* F on O's site in amorphous Ga-Zn oxide (Ga:Zn = 1:1), at an O site originally bonded to Ga at 1.86 Å, Ga at 1.87 Å, Zn at 1.93 Å, Fermi level at the conduction band minimum, against ½F2 and ½O2: HSE06 (relaxed in HSE06) (remark: a learned potential made the glass; not checked against measurements; one site in one model) E$_{f}$ (q = +1) -0.53 eV
* near-interface V_S, amorphous SiO$_{2}$ on 1L MoS$_{2}$, 1.5 Å into the monolayer MoS2 from interface 1, at a site bonded to 3 Mo, Fermi level at the VBM of monolayer MoS2, against orthorhombic S8: r²SCAN+rVV10 (remark: one site in one model; a nearby site is lower; a lower state of another sort isn't counted; includes a wider rearrangement of the stack; not converged with the cell's size; not checked against measurements) E$_{f}$ (q = -2) 6.42 eV
* Ni(CH3N(CH3)CH2C(CH3)O)(dmap) adsorbed on Al-terminated NiAl(100), dmap: 1-dimethylamino-2-propoxide: RPBE//rev-vdW-DF2 (remark: the same calculation in rev-vdW-DF2 missed its lab check; close to its periodic image, so may depend on the cell's size) formation energy referenced to solid Ni and gas-phase CH$_{4}$, H$_{2}$O, NH$_{3}$ and H$_{2}$ 9.67 eV
* interstitial H in amorphous In-Al-O with an In/Al atomic ratio of 2/1, averaged across sites, E$_{F}$ at the CBM, relative to half the H$_{2}$ energy: HSE06 (relaxed in HSE06) (remark: a learned potential made the glass; not checked against measurements; some of its traps are shallow in r2SCAN, and may ionise in a larger cell) E$_{f}$ (q = -1) 0.38 eV
* H_i in the interface region of HfO$_{2}$ on In-terminated InAs(001), 1.3 Å into the InAs from interface 1, the upper cation-terminated (001) face of InAs against HfO2, bonded to 1 O at charge +1, bonded to 1 O at charge -1, Fermi level at the VBM of InAs, against H2 molecules: HSE06 (remark: one site in one model; its depth differs with its charge; not checked against measurements) E$_{f}$ (q = +1) -1.25 eV
* Al(CH3)2BrCl adsorbed on Al-terminated D023-ZrAl3(110): r²SCAN+rVV10//rev-vdW-DF2 (remark: the same calculation in rev-vdW-DF2 missed its lab check) formation energy referenced to solid Al and gas-phase HBr, CH$_{4}$, HCl and H$_{2}$ -2.84 eV
* an O vacancy near the interface of SiO2 on 4H-SiC(1-100), 2.0 Å into the amorphous SiO2 from interface 1, at a site bonded to 2 Si, Fermi level at the VBM of 4H-SiC, against O2 molecules: HISS (remark: one site in one model; a nearby site is lower; a lower state of another sort isn't counted; not checked against measurements) E$_{f}$ (q = 0) 5.65 eV, E$_{f}$ (q = -2) 14.47 eV
* SiH3SiH2SiH2 adsorbed on Ru/Si-terminated CsCl-type RuSi(110) precovered with 3.1 PF3 per nm², surface cell area 0.97 nm²: RPBE//rev-vdW-DF2 (remark: the same calculation in rev-vdW-DF2 missed its lab check on clean surfaces; an adsorbate has partly split) ΔE$_{form}$ (ref. SiH$_{4}$(g) and H$_{2}$(g)) 0.01 eV, adsorption energy difference from the bare surface (positive if weaker) 1.92 eV